Relaxed structures from a DFT study of the Ga vacancy at the P core of the Lomer edge dislocation in GaP (F-43m)

They can include metastable forms and reference structures, such as a clean host or a free molecule. Learned potentials proposed many of the starting structures, and made any amorphous part.

The defect in the dipole's cell (Ga279P280, net moment 1 μB), relaxed in r2SCAN:
559
Lattice="19.1433 -19.3605 -1.9294 19.1434 19.3605 1.9258 0 0 15.4207" pbc="T T T"
Ga 19.174 -17.289 -0.01
P 21.197 -15.912 -0.005
P 17.402 -15.818 0.006
Ga 19.672 -11.762 -0.004
Ga 23.505 -11.805 -0.003
Ga 15.912 -11.679 -0.01
Ga 12.149 -11.516 -0.013
P 25.498 -10.459 0
P 21.606 -10.383 -0.003
P 10.208 -10.253 -0.006
P 14.078 -10.26 -0.009
P 17.822 -10.336 -0.007
Ga 8.282 -6.416 -0.001
Ga 12.126 -6.415 -0.007
Ga 15.884 -6.309 -0.008
Ga 19.608 -6.223 -0.004
Ga 23.468 -6.203 -0.001
Ga 27.397 -6.121 0.006
Ga 31.308 -6.117 -0.001
P 10.203 -5.166 -0.002
P 6.448 -5.022 0.002
P 13.96 -5.023 -0.005
P 17.668 -4.84 -0.004
P 21.478 -4.827 -0.002
P 25.366 -4.768 0.001
P 33.325 -4.768 0.021
P 29.342 -4.661 0.018
Ga 8.995 -1.198 0
Ga 11.419 -1.199 0
Ga 5.322 -0.787 0.001
Ga 15.098 -0.791 -0.001
Ga 1.464 -0.698 0.003
Ga 18.954 -0.712 -0.001
Ga 22.842 -0.664 0.001
Ga 35.8 -0.584 0.01
Ga 26.826 -0.542 0.011
P 31.481 -1.893 1.779
Ga 31.016 2.427 1.772
P 18.769 -18.638 1.916
Ga 17.602 -14.489 1.929
Ga 21.404 -14.549 1.923
P 23.415 -13.203 1.924
P 19.558 -13.122 1.928
P 15.825 -13.003 1.915
Ga 10.207 -8.966 1.921
Ga 14.076 -8.969 1.917
Ga 17.834 -8.998 1.92
Ga 21.614 -8.995 1.925
Ga 25.495 -9.025 1.928
Ga 29.353 -9.031 1.931
P 8.268 -7.704 1.926
P 12.142 -7.703 1.921
P 15.952 -7.623 1.92
P 19.698 -7.591 1.923
P 23.541 -7.61 1.926
P 27.418 -7.569 1.931
Ga 10.202 -3.891 1.926
Ga 6.561 -3.714 1.931
Ga 13.847 -3.714 1.921
Ga 17.479 -3.484 1.924
Ga 21.302 -3.45 1.925
Ga 25.258 -3.356 1.924
Ga 33.352 -3.319 1.938
P 8.447 -2.436 1.927
P 11.96 -2.44 1.931
P 4.903 -2.126 1.926
P 15.506 -2.129 1.927
P 19.293 -2.063 1.926
P 23.154 -2.031 1.925
P 35.505 -2.018 1.91
P 27.18 -1.933 1.922
Ga 7.869 1.83 1.927
Ga 12.55 1.826 1.931
Ga 3.894 2.018 1.926
Ga 16.53 2.012 1.929
Ga 20.395 2.062 1.928
Ga 24.186 2.122 1.921
Ga 34.593 2.145 1.856
Ga 27.713 2.576 1.893
P 10.211 2.979 1.929
P 6.001 3.326 1.925
P 14.422 3.322 1.933
P 18.375 3.441 1.931
P 22.197 3.498 1.928
P 32.926 3.732 1.905
P 25.767 3.778 1.922
P 29.412 4.068 1.896
Ga 8.275 7.417 1.929
Ga 12.144 7.417 1.931
Ga 16.056 7.554 1.933
Ga 19.893 7.59 1.931
Ga 23.642 7.692 1.926
Ga 27.414 7.845 1.919
P 10.209 8.879 1.932
P 14.062 8.901 1.933
P 17.957 8.971 1.933
P 21.732 9.028 1.93
P 25.482 9.099 1.926
Ga 19.936 13.147 1.931
Ga 23.666 13.054 1.929
Ga 16.078 13.165 1.937
P 18.067 14.541 1.932
P 21.882 14.523 1.928
Ga 29.471 -3.215 1.967
Ga 31.859 -0.653 3.744
Ga 19.153 -17.301 3.844
P 17.352 -15.863 3.843
P 21.177 -15.919 3.848
Ga 15.908 -11.679 3.84
Ga 12.148 -11.515 3.841
P 10.208 -10.254 3.848
P 14.076 -10.259 3.845
P 17.819 -10.338 3.846
Ga 12.125 -6.415 3.848
Ga 15.884 -6.308 3.847
Ga 1.444 -0.706 3.85
Ga 22.847 -0.667 3.85
Ga 35.821 -0.661 3.83
Ga 26.807 -0.58 3.836
P 34.017 0.804 3.802
P 28.239 1.297 3.83
P 30.48 1.279 3.818
Ga 25.662 5.092 3.846
Ga 33.03 5.061 3.816
Ga 29.371 5.327 3.813
P 27.438 6.554 3.839
P 31.285 6.568 3.841
P 20.252 17.303 3.85
Ga 19.669 -11.764 3.854
Ga 23.502 -11.807 3.852
P 25.496 -10.461 3.855
P 21.604 -10.384 3.853
Ga 8.283 -6.416 3.854
Ga 19.608 -6.223 3.851
Ga 23.468 -6.202 3.852
Ga 27.388 -6.135 3.866
Ga 31.315 -6.126 3.867
P 10.203 -5.167 3.853
P 6.449 -5.022 3.857
P 13.959 -5.023 3.85
P 17.668 -4.84 3.851
P 21.478 -4.827 3.852
P 25.366 -4.769 3.851
P 33.332 -4.774 3.855
P 29.338 -4.687 3.868
Ga 8.991 -1.197 3.856
Ga 11.418 -1.197 3.856
Ga 5.311 -0.788 3.855
Ga 15.099 -0.791 3.854
Ga 18.958 -0.713 3.853
P 7.421 0.507 3.852
P 12.993 0.503 3.859
P 3.509 0.669 3.85
P 16.902 0.666 3.857
P 20.777 0.716 3.855
P 24.665 0.79 3.85
Ga 10.21 4.452 3.857
Ga 6.16 4.714 3.854
Ga 14.258 4.711 3.859
Ga 18.159 4.808 3.858
Ga 21.976 4.854 3.855
P 8.253 5.966 3.857
P 12.167 5.965 3.859
P 16.148 6.153 3.86
P 20.014 6.223 3.859
P 23.724 6.371 3.854
Ga 14.063 10.34 3.861
Ga 17.942 10.365 3.86
Ga 21.717 10.368 3.857
Ga 25.479 10.391 3.852
P 16.017 11.749 3.862
P 23.603 11.738 3.856
P 12.136 11.796 3.861
P 19.853 11.774 3.857
Ga 18.217 15.935 3.852
Ga 22.066 15.883 3.856
Ga 34.507 2.099 5.739
Ga 31.003 2.551 5.744
P 18.769 -18.641 5.779
Ga 21.395 -14.555 5.777
Ga 17.578 -14.515 5.773
P 23.407 -13.208 5.777
P 19.541 -13.138 5.775
P 15.831 -12.993 5.772
Ga 10.206 -8.967 5.776
Ga 14.075 -8.97 5.773
Ga 17.831 -9 5.774
Ga 21.615 -8.993 5.778
Ga 25.491 -9.03 5.785
P 8.268 -7.704 5.781
P 12.141 -7.704 5.776
P 15.951 -7.622 5.775
P 19.696 -7.593 5.777
P 23.541 -7.609 5.779
P 27.415 -7.577 5.789
Ga 10.202 -3.891 5.781
Ga 6.561 -3.713 5.786
Ga 13.847 -3.713 5.776
Ga 17.48 -3.484 5.779
Ga 21.302 -3.451 5.779
Ga 25.244 -3.37 5.777
Ga 33.451 -3.376 5.778
Ga 29.372 -3.238 5.779
P 8.447 -2.437 5.782
P 11.959 -2.439 5.786
P 4.903 -2.126 5.782
P 15.506 -2.129 5.782
P 19.294 -2.063 5.781
P 23.155 -2.03 5.779
P 35.533 -2.024 5.773
P 27.166 -1.928 5.776
P 31.538 -1.927 5.769
Ga 7.861 1.829 5.781
Ga 12.55 1.826 5.786
Ga 3.879 2.014 5.779
Ga 16.53 2.012 5.784
Ga 20.395 2.06 5.782
Ga 24.184 2.117 5.776
Ga 27.709 2.568 5.757
P 10.208 2.978 5.784
P 5.991 3.324 5.779
P 14.422 3.321 5.787
P 18.376 3.44 5.786
P 22.198 3.496 5.783
P 25.765 3.773 5.775
P 32.938 3.77 5.766
P 29.36 4.114 5.764
Ga 8.273 7.416 5.785
Ga 12.145 7.416 5.787
Ga 16.057 7.553 5.788
Ga 19.894 7.59 5.787
Ga 23.643 7.692 5.781
Ga 27.418 7.839 5.765
P 10.208 8.877 5.787
P 14.063 8.9 5.788
P 17.958 8.971 5.788
P 21.733 9.028 5.785
P 25.486 9.095 5.776
Ga 19.937 13.148 5.783
Ga 23.667 13.053 5.785
Ga 16.082 13.159 5.79
P 18.068 14.543 5.779
P 21.883 14.523 5.782
Ga 19.153 -17.301 7.712
P 17.354 -15.86 7.706
P 21.177 -15.919 7.705
Ga 19.669 -11.764 7.697
Ga 23.499 -11.81 7.705
Ga 15.908 -11.678 7.705
Ga 12.148 -11.513 7.703
P 25.493 -10.466 7.709
P 21.603 -10.384 7.701
P 10.207 -10.253 7.705
P 14.076 -10.258 7.701
P 17.82 -10.337 7.702
Ga 8.283 -6.417 7.709
Ga 12.125 -6.416 7.703
Ga 15.884 -6.309 7.702
Ga 19.607 -6.224 7.705
Ga 23.466 -6.206 7.707
Ga 27.387 -6.131 7.712
Ga 31.318 -6.131 7.715
P 10.204 -5.167 7.709
P 6.449 -5.023 7.712
P 13.959 -5.023 7.705
P 17.668 -4.84 7.706
P 21.478 -4.827 7.707
P 25.365 -4.769 7.708
P 33.334 -4.768 7.719
P 29.35 -4.664 7.716
Ga 8.991 -1.196 7.711
Ga 11.417 -1.197 7.711
Ga 5.309 -0.788 7.711
Ga 15.099 -0.791 7.71
Ga 1.446 -0.71 7.71
Ga 18.958 -0.713 7.709
Ga 22.847 -0.67 7.708
Ga 35.841 -0.67 7.705
Ga 26.801 -0.58 7.704
Ga 31.906 -0.583 7.699
P 7.418 0.506 7.708
P 12.993 0.503 7.714
P 3.506 0.668 7.707
P 16.902 0.665 7.712
P 20.779 0.716 7.71
P 24.666 0.789 7.708
P 34.029 0.796 7.7
P 28.234 1.3 7.698
P 30.473 1.299 7.698
Ga 10.208 4.451 7.712
Ga 6.155 4.711 7.708
Ga 14.258 4.71 7.715
Ga 18.159 4.807 7.713
Ga 21.976 4.853 7.711
Ga 25.663 5.089 7.703
Ga 33.04 5.082 7.695
Ga 29.355 5.356 7.693
P 8.249 5.963 7.711
P 12.166 5.964 7.714
P 16.148 6.153 7.715
P 20.014 6.222 7.714
P 23.724 6.369 7.708
P 27.423 6.572 7.701
P 31.284 6.573 7.698
Ga 10.209 10.323 7.717
Ga 14.067 10.333 7.718
Ga 17.945 10.362 7.717
Ga 21.717 10.369 7.712
Ga 25.482 10.386 7.706
P 16.019 11.746 7.718
P 23.606 11.735 7.71
P 12.138 11.786 7.72
P 19.854 11.775 7.711
Ga 18.242 15.917 7.707
Ga 22.07 15.881 7.71
P 20.255 17.302 7.706
P 18.77 -18.637 9.643
Ga 21.403 -14.551 9.632
Ga 17.603 -14.486 9.622
P 23.413 -13.205 9.633
P 19.558 -13.121 9.623
P 15.827 -12.997 9.631
Ga 10.206 -8.967 9.634
Ga 14.076 -8.97 9.63
Ga 17.834 -8.999 9.63
Ga 21.613 -8.996 9.631
Ga 25.49 -9.031 9.634
P 8.268 -7.704 9.637
P 12.142 -7.704 9.632
P 15.952 -7.623 9.63
P 19.698 -7.592 9.632
P 23.539 -7.611 9.634
P 27.415 -7.576 9.635
Ga 10.202 -3.89 9.636
Ga 6.561 -3.714 9.641
Ga 13.847 -3.714 9.631
Ga 17.479 -3.484 9.634
Ga 21.301 -3.452 9.636
Ga 25.24 -3.372 9.638
Ga 29.358 -3.233 9.645
P 8.447 -2.437 9.638
P 11.96 -2.439 9.641
P 4.903 -2.126 9.638
P 15.506 -2.129 9.637
P 19.294 -2.063 9.637
P 23.154 -2.031 9.637
P 35.537 -2.022 9.643
P 27.161 -1.926 9.638
P 31.538 -1.921 9.647
Ga 7.861 1.828 9.637
Ga 12.55 1.826 9.641
Ga 3.879 2.013 9.637
Ga 16.53 2.011 9.64
Ga 20.395 2.06 9.639
Ga 24.184 2.118 9.638
Ga 34.51 2.108 9.649
Ga 27.707 2.571 9.633
Ga 31.001 2.569 9.637
P 10.207 2.978 9.639
P 5.99 3.323 9.635
P 14.422 3.321 9.643
P 18.376 3.44 9.641
P 22.198 3.496 9.639
P 25.763 3.775 9.633
P 32.94 3.777 9.63
P 29.353 4.124 9.627
Ga 8.272 7.412 9.639
Ga 12.145 7.413 9.642
Ga 16.058 7.551 9.644
Ga 19.894 7.59 9.643
Ga 23.642 7.693 9.635
Ga 27.415 7.843 9.635
P 10.208 8.873 9.642
P 14.064 8.897 9.645
P 17.958 8.971 9.645
P 21.731 9.03 9.639
P 25.483 9.097 9.636
Ga 19.941 13.144 9.64
Ga 23.668 13.052 9.639
Ga 16.09 13.156 9.644
P 18.072 14.541 9.64
P 21.884 14.523 9.638
Ga 33.458 -3.368 9.651
P 17.405 -15.813 11.545
Ga 19.172 -17.289 11.572
P 21.195 -15.913 11.56
Ga 19.672 -11.763 11.556
Ga 23.504 -11.806 11.561
Ga 15.912 -11.679 11.56
Ga 12.149 -11.516 11.563
P 25.498 -10.46 11.564
P 21.606 -10.383 11.559
P 10.208 -10.253 11.561
P 14.078 -10.259 11.557
P 17.822 -10.336 11.557
Ga 8.283 -6.416 11.565
Ga 12.126 -6.416 11.559
Ga 15.884 -6.309 11.557
Ga 19.607 -6.224 11.561
Ga 23.464 -6.206 11.563
Ga 27.379 -6.14 11.562
Ga 31.313 -6.127 11.571
P 10.203 -5.167 11.564
P 6.448 -5.023 11.567
P 13.96 -5.023 11.56
P 17.668 -4.841 11.562
P 21.477 -4.827 11.563
P 25.361 -4.77 11.566
P 33.325 -4.756 11.587
P 29.334 -4.68 11.562
Ga 8.992 -1.196 11.566
Ga 11.417 -1.197 11.566
Ga 5.311 -0.788 11.567
Ga 15.099 -0.791 11.565
Ga 1.445 -0.707 11.571
Ga 18.958 -0.713 11.565
Ga 22.847 -0.668 11.567
Ga 35.828 -0.661 11.581
Ga 26.804 -0.575 11.572
Ga 31.891 -0.56 11.6
P 7.42 0.507 11.563
P 12.993 0.503 11.569
P 3.509 0.669 11.565
P 16.902 0.665 11.567
P 20.778 0.716 11.566
P 24.665 0.79 11.567
P 34.035 0.82 11.599
P 28.237 1.303 11.562
P 30.476 1.321 11.575
Ga 10.209 4.45 11.567
Ga 6.159 4.712 11.563
Ga 14.259 4.709 11.57
Ga 18.159 4.807 11.569
Ga 21.975 4.854 11.568
Ga 25.659 5.096 11.56
Ga 33.032 5.07 11.579
Ga 29.364 5.342 11.575
P 8.252 5.964 11.566
P 12.167 5.963 11.569
P 16.149 6.152 11.571
P 20.014 6.222 11.569
P 23.721 6.373 11.562
P 27.431 6.564 11.563
P 31.285 6.574 11.556
Ga 10.208 10.323 11.569
Ga 14.067 10.334 11.572
Ga 17.943 10.365 11.573
Ga 21.717 10.368 11.568
Ga 25.479 10.39 11.564
P 23.603 11.737 11.566
P 12.138 11.791 11.572
P 16.016 11.753 11.576
P 19.853 11.775 11.569
Ga 18.244 15.916 11.57
Ga 22.071 15.88 11.567
P 20.256 17.302 11.566
P 31.46 -1.983 13.448
P 18.8 -18.633 13.492
Ga 17.607 -14.486 13.488
Ga 21.409 -14.547 13.488
P 23.418 -13.202 13.489
P 19.563 -13.119 13.486
P 15.83 -12.998 13.486
Ga 10.206 -8.966 13.488
Ga 14.077 -8.97 13.485
Ga 17.835 -8.999 13.486
Ga 21.614 -8.995 13.489
Ga 25.494 -9.026 13.493
P 8.268 -7.704 13.492
P 12.143 -7.703 13.487
P 15.952 -7.623 13.486
P 19.698 -7.592 13.488
P 23.54 -7.61 13.491
P 27.418 -7.568 13.497
Ga 10.202 -3.89 13.491
Ga 6.561 -3.714 13.496
Ga 13.847 -3.714 13.486
Ga 17.479 -3.485 13.489
Ga 21.3 -3.451 13.491
Ga 25.241 -3.365 13.496
Ga 33.43 -3.337 13.54
Ga 29.341 -3.243 13.494
P 8.446 -2.436 13.493
P 11.96 -2.44 13.495
P 4.904 -2.126 13.494
P 15.506 -2.129 13.492
P 19.292 -2.063 13.492
P 23.151 -2.03 13.494
P 35.523 -2.008 13.517
P 27.155 -1.924 13.501
Ga 7.868 1.83 13.492
Ga 12.55 1.826 13.496
Ga 3.893 2.018 13.492
Ga 16.53 2.012 13.495
Ga 20.394 2.061 13.495
Ga 24.185 2.121 13.499
Ga 27.705 2.583 13.499
P 10.21 2.978 13.494
P 6 3.326 13.49
P 14.422 3.321 13.498
P 18.374 3.44 13.497
P 22.196 3.497 13.494
P 32.93 3.745 13.489
P 25.76 3.782 13.483
P 29.392 4.091 13.492
Ga 8.274 7.414 13.494
Ga 12.145 7.414 13.496
Ga 16.057 7.552 13.498
Ga 19.893 7.59 13.497
Ga 23.642 7.692 13.492
Ga 27.415 7.845 13.49
P 10.208 8.876 13.497
P 14.063 8.899 13.499
P 17.957 8.971 13.499
P 21.731 9.029 13.495
P 25.482 9.099 13.491
Ga 19.938 13.146 13.498
Ga 23.666 13.053 13.495
Ga 16.084 13.164 13.507
P 18.069 14.545 13.502
P 21.883 14.523 13.494
Ga 34.595 2.157 13.56
Ga 31.006 2.474 13.624
P 7.428 0.508 15.418
P 12.993 0.503 15.425
P 3.526 0.672 15.418
P 16.9 0.666 15.423
P 20.773 0.717 15.421
P 24.657 0.788 15.42
P 34.045 0.882 15.41
P 30.479 0.987 15.378
P 28.255 1.315 15.399
Ga 10.21 4.452 15.422
Ga 6.163 4.714 15.419
Ga 14.258 4.71 15.425
Ga 18.158 4.808 15.424
Ga 21.974 4.855 15.422
Ga 25.661 5.093 15.415
Ga 33.04 5.062 15.412
Ga 29.358 5.338 15.412
P 8.254 5.966 15.422
P 12.167 5.965 15.425
P 16.148 6.153 15.426
P 20.013 6.223 15.424
P 23.722 6.371 15.419
P 27.429 6.565 15.416
P 31.286 6.565 15.411
Ga 10.208 10.327 15.423
Ga 14.064 10.337 15.425
Ga 17.942 10.365 15.426
Ga 21.717 10.368 15.423
Ga 25.479 10.39 15.419
P 23.603 11.737 15.422
P 12.135 11.791 15.427
P 16.016 11.751 15.43
P 19.853 11.774 15.425
Ga 18.228 15.93 15.432
Ga 22.068 15.883 15.422
P 20.254 17.304 15.425
